(101) surface of α-cristobalite SiO₂ with a single-silanol density of 4.9 nm⁻², etch step (*O)SiF2(CH3) + H2O(g) → *OH + SiF2(CH3)(OH)(g) (H2O breaking the last Si-O back bond), in-plane cell area of 1.63 nm²
functional: r2SCAN+rVV10
remark: charges from the smooth valence density
q_Bader(reacting Si) at the TS: 3.13 e
q_Bader(reacting H) at the TS: 0.66 e